Calculated properties

PbSiO4 (I-4) by r²SCAN -> calculated density 4.63 g/cm3, ΔE vs. competing phases 223 meV atom⁻¹, cohesive energy 4.91 eV per atom
Mn2Pd7Sn3 (I4/mmm) by r²SCAN -> calculated density 10.32 g/cm3, ΔE vs. competing phases 19 meV atom⁻¹, cohesive energy 4.26 eV per atom, DOS at EF 0.38 per eV per atom